First-principles data

[G0W0 from r²SCAN, with spin-orbit coupling where it matters, averaged at 300 K, over all directions] IrSSb (#29), start: r²SCAN, carriers: electrons: average electron effective mass me* from G0W0 = 0.62 m_0